DFT results

When Au3SeF2 (Immm, no. 71) is calculated with DFT-r2SCAN, the formation enthalpy is -0.42 eV atom⁻¹.
We ran TPSS on vanadium(IV) telluride (P-6m2, no. 187) (remark: doubtful: it includes the strain energy of another functional's geometry) and found that its formation enthalpy is -0.31 eV atom⁻¹.